Calculated properties

HSE06 gives a neutral Ga-on-Y antisite in SrYZn2Ga2 (P-3m1) (24-atom cell, from the pure elements) (remark: doubtful: it includes the strain energy of another functional's geometry) an E<sub>form</sub> of 2.64 eV.
WC predicts that orthorhombic Ti<sub>3</sub>Pt<sub>3</sub>Ge<sub>2</sub>Si (Imm2) has a hole conductivity effective mass (directional harmonic mean) of 0.697 mₑ.
r2SCAN gives a (11-20)-oriented surface of rhombohedral CdZn<sub>2</sub>S<sub>3</sub> (R3m) (3.9 Å thin film) an ionisation energy of 6.40 eV.
HSE06 gives a (10-10)-oriented surface of hexagonal SnAs (P6<sub>3</sub>/mmc) (6.9 Å thin film) (remark: doubtful: it includes the strain energy of another functional's geometry) a surface energy σ of 0.48 J/m².
r2SCAN gives a (010)-oriented surface of orthorhombic Ag<sub>2</sub>TlAsS<sub>4</sub> (I222) (16.9 Å thin film) a surface energy σ of 0.19 J/m².
MACE-MPA-0 (machine-learned potential) predicts that tetragonal Hg<sub>4</sub>Ag<sub>5</sub> (I4/mmm) has an average volume per atom of 20.1 Å³ per atom.
r2SCAN+rVV10 predicts that Pd substituting for Au in FeAuSb4 (P21/c) (1 in 4) has a ΔE<sub>sub</sub> of -0.58 eV.
HSE06 predicts that a neutral lanthanum-on-yttrium antisite defect in monoclinic LaY<sub>2</sub>Cu<sub>2</sub>Al<sub>7</sub> (C2/m) (supercell of 36 atoms) has a mean density of states in a window of roughly ±0.4 eV centred on E<sub>F</sub> of 0.333 states/eV per atom.